[DFT-PBEsol] Zn2AcPN4 [I-42m, no. 121]: frequency of the lowest Γ-point optical mode (negative values denote imaginary frequencies) = 145.6 cm⁻¹, direction-averaged optical dielectric constant = 6.773, polarization-averaged long-wavelength refractive index = 2.603, signed birefringence (nε − nω) = -0.114
[rVV10] TlTeH [P-1, no. 2], +1.6% (100) biaxial strain (remark: doubtful): frequency of the lowest Γ-point optical mode (negative values denote imaginary frequencies) = 20.71 cm⁻¹